First-principles data

Ga₃In₃Se₅Te in Cm, sheet, 1-layer by r2SCAN+D3(BJ) (remark: doubtful) → EA 3.83 eV
VHfSi₂Ge₂ in F222 by PBEsol → mean Hf–neighbor distance (10 nearest neighbors) 2.737 Å
Ni₂PtCo₂(112̄0) surface in R3m, film 6.4 angstroms in thickness by PBEsol → WF 4.79 eV
Pb3Si2C3, As substituting for Pb (next to 1 C) in a sheet, 16.7% As by PBEsol → DOS within ~0.4 eV of EF 0.187 states/eV per atom
rock salt yttrium monoselenide by LDA → highest Γ-point phonon frequency of the simulation cell 220.7 cm-1
ordered Ga₀.₂₅Al₀.₇₅Sb₀.₅As₀.₅ in Amm2 by PET-OMat-S (machine-learned potential) → isotropic aggregate VP 4.852 km s⁻¹, polycrystalline shear wave velocity 2.793 km s⁻¹, θD^el 308.6 K
Si₂CGe(112̄0) surface in R3m, film 3.4 angstroms in thickness by PBEsol (remark: doubtful: it includes the strain energy of another functional's geometry) → surface energy γ 0.61 J/m2
ZnPtTi₂(110) surface in P4mm, film 6.8 angstroms in thickness by PBE → DOS within ~0.2 eV of EF 1.108 states/eV per atom
cesium bifluoride in I4/mcm by LDA → low-frequency dielectric constant 6.0
Al4TeSeS2 in P3m1 by r2SCAN+rVV10 → theoretical largest gap near EF 0.540 eV, theoretical gap between the highest occupied and lowest unoccupied levels 0.540 eV
corundum-type indium oxide(0001) surface, film 9.6 angstroms in thickness by PBE → EA 4.76 eV [experiment: In2O3 (Ia-3): electron affinity 4.5 eV]
NiZnSb in F-43m, (110) surface, 6.2 Å film by PBE (remark: doubtful) → DOS within ~0.2 eV of EF 0.695 states/eV per atom
ordered BiSbSe₀.₅Te₂.₅, neutral antisite Bi on the Sb sublattice in a sheet, 20 atoms per supercell by PBE0@PBE → EA 4.08 eV
ordered In₀.₁₂₅Ga₀.₆₂₅Al₀.₂₅As in Pm by PBEsol → density 4.956 g/cm3, average nearest-neighbor distance 2.461 Å, a-axis lattice constant 6.976 Å, cell length b 4.036 Å, c 13.29 Å, interaxial angle β in the conventional cell 90.04 °
niobium disulfide in P6₃mc, sheet, 1-layer by PBE+D3(BJ) → WF 5.30 eV
ordered Sr₀.₅Ca₀.₅RuO₃ in I4̄2m by PBEsol → volume 11.6 Å³/atom
indium(100) surface in I4/mmm, film 10.1 angstroms in thickness by WC (remark: doubtful: it includes the strain energy of another functional's geometry) → surface energy γ 0.51 J/m2 [experiment: In (I4/mmm): mean surface energy 0.63 J/m² (generally measured just below the melting point)]
Fe₃Mn₃HfGe₆ in P2 by LDA → magnetic moment per atom 0.67 μ_B/atom
AgPS₃(110) surface in C2/m, film 17.0 angstroms in thickness by PBE → average nearest-neighbor distance 2.148 Å, extent of the slab's atomic coordinates along the surface normal 14.80 Å, shortest nearest-neighbor distance 1.993 Å
ordered InP₀.₈Sb₀.₂(112̄0) surface in R3m, film 6.4 angstroms in thickness by PBEsol → ionization potential (IP) 5.08 eV
Hf2Ge3SiN8 in Pm by PET-MAD-S 1.6 (machine-learned potential) → bulk modulus B0 149 GPa
MoW₆ in C2/m by EAM (force field) → wavenumber of the lowest-lying optical phonon at the Brillouin zone centre (negative if imaginary) 94.34 cm-1
ordered Mg₀.₂₅Zn₀.₇₅O(010) surface in Amm2, film 7.8 angstroms in thickness by PBEsol → EA 5.88 eV
TaHfCN in R3m, neutral H interstitial defect, 28-atom simulation cell, with respect to the elemental phases by PBE (remark: doubtful: it includes the strain energy of another functional's geometry) → E_form 1.89 eV